DFT results

At the MACE-MPA-0 (machine-learned potential) level, Ti6CdCu2 [Fmmm] (remark: doubtful: the cell and its end members may not have kept one structure) shows an energy of mixing ΔE_mix (reference states: Ti2Cd and Ti2Cu, both in space group I4/mmm) of 46.57 meV/atom.